crystal; space group; functional; remark; top optical phonon [cm-1]
AlGaNP; No. 160; MACE-MPA-0 (machine-learned potential); without LO-TO splitting; 592